Simulation summary

We ran r2SCAN+SOC on a film, in (100) orientation, of NbMo5 (thickness ≈ 8 Å, indexed as {111} in the underlying cubic cell, Re substituted for the outermost Mo) (remark: doubtful: the average over energy may be far from the value at the Fermi level itself, and can even change the other way) and found that its average DOS within approximately ±0.2 eV of the Fermi level is 0.790 states/eV per atom.
We ran optB88-vdW on a 2D slab of Ni2SeTe [R3m, rhombohedral] (3-layer) and found that its average DOS within approximately ±0.2 eV of the Fermi level is 0.765 states/eV per atom.